With r²SCAN, we obtain for Y(CN2)F (P21/m) a total (electronic + ionic) dielectric constant of 10.6. With r²SCAN, we obtain for AgCuSc2O4 (P-6m2) a total (electronic + ionic) dielectric constant of 12.3. With r²SCAN, we obtain for YPS (Pnma, orthorhombic) a total (electronic + ionic) dielectric constant of 18.0. Calculations on GaInZnTeS<sub>3</sub> (P1, triclinic) with r2SCAN and r2SCAN+rVV10 yield a total (electronic + ionic) dielectric constant of 9.7. With r2SCAN and HSE06, we obtain for RhK<sub>2</sub>F<sub>6</sub> (P-3m1, trigonal) a total (electronic + ionic) dielectric constant of 6.4. With r²SCAN, we obtain for Lu(CH<sub>3</sub>ON)<sub>2</sub>(HCO<sub>2</sub>)<sub>3</sub> (C2, monoclinic) a total (electronic + ionic) dielectric constant of 6.2. With r2SCAN+U+rVV10 and HSE06, we obtain for CoO<sub>2</sub> (C2/m, monoclinic) a total (electronic + ionic) dielectric constant of 11.7. With r2SCAN and HSE06, we obtain for monoclinic YbO<sub>2</sub>H a total (electronic + ionic) dielectric constant of 15.8. Calculations on Ga<sub>5</sub>CuS<sub>8</sub> (P-42m, tetragonal) with r²SCAN yield a total (electronic + ionic) dielectric constant of 9.4. With r²SCAN, we obtain for GaNi<sub>2</sub>Ti<sub>2</sub>Sb (I-42d, tetragonal) a total (electronic + ionic) dielectric constant of 28.5. Calculations on Na<sub>4</sub>OI<sub>2</sub> (I4/mmm, tetragonal) with r²SCAN yield a total (electronic + ionic) dielectric constant of 7.1. With r2SCAN+U and HSE06, we obtain for hexagonal perovskite NiRbCl<sub>3</sub> a total (electronic + ionic) dielectric constant of 8.1.